- bare InAs(110), surface In atom (bonded to 3 As, and to F of the adsorbate; 0.4 Å below the adsorbate-free surface's top heavy atom) beside the adsorbed product of the step WF6 → WF5* + F*, coverage 0.64 per nm²: PBEsol ΔSCF on r2SCAN+rVV10 geometries (remark: its lab check passed, but had no case like this; the product may have lower forms) In 3d5/2 CLS relative to the substrate component -0.08 eV